DFT results

A Ga atom (bonded to 4 O; 2.90 Å from the defect) at interstitial H (charge +1; as a hydroxyl; nearest metals Ga at 2.4 Å, Ga at 2.5 Å, Ga at 2.9 Å, Ga at 2.9 Å and In at 3.4 Å) in a-In–Ga–Zn–O with cation ratio In:Ga:Zn = 2:3:1 was studied in HSE06 on r2SCAN geometries (remark: such values missed their lab check; a learned potential made the glass), where its quadrupole coupling C_Q of ⁷¹Ga equals 26.1 MHz.
Within LAK on r2SCAN geometries, a Ga atom (bonded to 4 O; 3.66 Å from the defect) at an O vacancy (charge 0; the missing O was bonded to 2 Ga and 2 Zn; nearest metals Zn at 2.1 Å, Ga at 2.2 Å, Ga at 2.2 Å, Zn at 2.3 Å and Ga at 3.5 Å) in amorphous Ga-Zn oxide (Ga:Zn = 2:1) (remark: such values missed their lab check; a learned potential made the glass) is found to have a quadrupole coupling C_Q of ⁷¹Ga of -14.6 MHz.